Computed values

r2SCAN+rVV10 run on monoclinic SrAl4O7(110)/rhombohedral Ba2NF(01-12) interface finished: work of separation = 1.39 J/m², shortest distance across = 1.72 Å, interface dipole = 1.07 eV
r2SCAN+rVV10 with HSE06 band edges run on pyrochlore-type La2Zr2O7(110) covered by tetragonal AlGaAs2(112) [zincblende (110)] finished: valence offset (film less substrate) = 3.08 eV, conduction offset (film less substrate) = -0.713 eV
r2SCAN run on Pb solute in Cu at 550 K finished: free energy of segregation to grain boundaries = -0.889 eV, segregation energy at the deepest site = -1.33 eV, volume added per dissolved atom = 14.3 Å³
r2SCAN run on Gd3Si5 on CdSe(10-10) finished: interface energy = -0.864 J/m²
r2SCAN+rVV10 run on tetragonal TiAlN2(001) [rock salt (100)]/cation-ordered rock-salt Li3NbO4(100) interface finished: shortest distance across = 1.84 Å, interface dipole = 0.252 eV
r2SCAN+rVV10 run on cubic ScPt(110)/orthorhombic GeS(100) interface (remark: this method failed a lab check: work of separation) finished: work of separation = 1.29 J/m²
r2SCAN+rVV10 run on Cr(110)/CaSnO3(001) interface finished: spacing = 1.24 Å
r2SCAN+rVV10 run on orthorhombic Pd3Te2(110)/hexagonal LaSeF(10-10) interface finished: shortest distance across = 2.33 Å, interface dipole = 0.327 eV
r2SCAN+rVV10 run on monoclinic Zn2V2O7(021)/tetragonal Si3Ge(112) [diamond structure (110)] interface finished: work of separation = 1.74 J/m², shortest distance across = 1.69 Å, interface dipole = 0.377 eV
r2SCAN+rVV10 with HSE06 band edges run on orthorhombic GeSe(100) covered by trigonal ZrS2(0001) finished: valence offset (film less substrate) = -1.14 eV, conduction offset (film less substrate) = -0.804 eV
r2SCAN+rVV10 run on P4/nmm BaHfN2(001) on P-4m2 InGaAs2(001) [zincblende (100)] finished: work of separation = 1.31 J/m², shortest distance across = 1.94 Å, interface dipole = -3.11 eV
r2SCAN run on MgS2Zn in Pna2_1 finished: shear modulus = 26 GPa, Young's modulus = 70 GPa